Simulation summary

AlN (wurtzite), Ca content 16.7% and Sn content 16.7% of cation sites, no applied stress, one SQS realization with cell contents Al₃₂Ca₈Sn₈N₄₈, uniformly poled (one domain); DFT (PBEsol) (remark: not checked against measurements); second-order elastic constant C11 265 GPa; second-order elastic constant C12 116 GPa; second-order elastic constant C13 100 GPa; second-order elastic constant C33 248 GPa; second-order elastic constant C44 74 GPa
wurtzite AlN with Sc on 45.8% of the cation sites, stress-free, one quasi-random Al26Sc22N48 cell, single domain; r²SCAN+rVV10; second-order elastic constant C11 293 GPa; second-order elastic constant C12 158 GPa; second-order elastic constant C13 140 GPa; second-order elastic constant C33 140 GPa; second-order elastic constant C44 108 GPa